I2 Te1 W2 (Cmcm) was studied in optB86b-vdW, where its E_form equals -0.03 eV per atom.

Within r²SCAN, Al4 C11 Nb4 Si4 (P3m1) is found to have an E_form of -0.33 eV per atom.

Within r²SCAN, Au4 Ca2 K1 (I4/mmm) is found to have an E_form of -0.63 eV per atom.

O17 Pb15 Ti1 (Pmm2) was studied in r²SCAN+rVV10, where its E_form equals -1.47 eV per atom.

Ni7Si (Fm-3m) was studied in r²SCAN, where its E_form equals -0.20 eV per atom.

CaSnN2 (P63/mmc) was studied in HSE06, where its E_form equals -0.39 eV per atom.

Within r²SCAN, Cr16 La1 Nb7 (P4̄3m) is found to have an E_form of 0.29 eV per atom.

β-GaAlO₃ was studied in r²SCAN, where its E_form equals -2.67 eV per atom.

Within r²SCAN+rVV10, LiCa2ICl4 (P-1) is found to have an E_form of -2.40 eV per atom.

Within r²SCAN+rVV10, Ag1 Nb3 S8 V1 (R3m) is found to have an E_form of -1.09 eV per atom.

Within r²SCAN, CsLiB2C14 (Pmmm) is found to have an E_form of -0.12 eV per atom.

Within HSE06, ordered Mg₀.₂₅Cd₀.₇₅Te (P4̄3m) is found to have an E_form of -0.70 eV per atom.

Ga8 La7 O24 Y1 (R32) was studied in HSE06, where its E_form equals -2.79 eV per atom.

S2 Sb1 Se2 Sn1 (P3̄m1) was studied in r²SCAN+rVV10, where its E_form equals -0.33 eV per atom.

Within r²SCAN+rVV10, Ac5 Ba1 Sb2 Te4 (P4/mmm) is found to have an E_form of -1.76 eV per atom.

Cs1 Gd1 Pb14 S16 (P4/mmm) was studied in r²SCAN+rVV10, where its E_form equals -0.81 eV per atom.

ordered CuGaSe₀.₅S₁.₅ (C2) was studied in HSE06, where its E_form equals -0.70 eV per atom.

La2Te2S (Cmc21) was studied in r²SCAN+rVV10, where its E_form equals -2.08 eV per atom.

Within r²SCAN, wurtzite-derived Zn₃MoN₄ is found to have an E_form of -0.36 eV per atom.

ordered Hg₀.₅Cd₀.₅TiO₃ (R3) was studied in HSE06, where its E_form equals -2.18 eV per atom.

Within r²SCAN+rVV10, As3 Bi1 O6 (P3̄) is found to have an E_form of -1.29 eV per atom.

Within HSEsol, Cu2 Nb2 O2 Rb3 Te6 Tl1 (P2₁) is found to have an E_form of -1.01 eV per atom.

Ba6 C12 Cs1 Ga1 K2 Pt5 Zn4 (P6̄m2) was studied in r²SCAN+rVV10, where its E_form equals -0.39 eV per atom.

Ba2Pt9Si5Sb (C2) was studied in GGA-PBEsol, where its E_form equals -0.77 eV per atom.